Compound; Space group; Theory; Atomic volume [Å³ per atom]
tritin tetroxide (Sn3O4); P42/mbc, No. 135; DFT-r2SCAN; 16.7